With HSE06@PBE, we obtain for LiBS2 (No. 156) (uniaxial strain ε = +2% along [0001]) a calculated lowest direct bandgap of 2.419 eV.